At the r2SCAN+D3(BJ) level, C6H8N3O5Re in P-1, #2 (remark: doubtful: two programs disagree under rVV10) shows a shortest center-to-vertex distance in the Re coordination polyhedron of 1.721 Å and a first-shell Re bond distance (max.) of 1.740 Å.
At the r2SCAN meta-GGA level, Zr2Ti2Zn in Cmmm, #65 shows a mean atomic volume of 19.0 Å^3/atom.
At the HSE06 hybrid DFT level, Sm4SbSe3 in I4/mmm, #139 ((001) in-plane biaxial strain of -3%) (remark: doubtful: the cells may be in different spin or electronic states, so their differences needn't come from the stated change) shows a total magnetic moment per atom of 2.88 μB/atom.
At the HSEsol level, AgLi2IrH6 in P-3m1, #164 ((0001) in-plane biaxial strain of +0.5%) shows a computed minimum direct band gap of 3.689 eV.
At the r2SCAN+rVV10 level, 1T-tantalum disulfide shows a C13 of 12.55 GPa, a C33 of 48.87 GPa, a C44 of 15.53 GPa and a Poisson's ratio (Hill) of 0.218.
At the M05-2X level, orthorhombic molybdenum hexafluoride ([001] axis strained uniaxially by +0.75%) shows a computed band gap of 9.64 eV.
At the r2SCAN meta-GGA level, Ta2W3Mo2 in R-3m, #166 ((0001) in-plane biaxial strain of +2%) shows a computed band gap of 0.00 eV.
According to DFT (PBEsol), CsO2I in C2/c has a mean atomic volume of 22.8 Å^3/atom.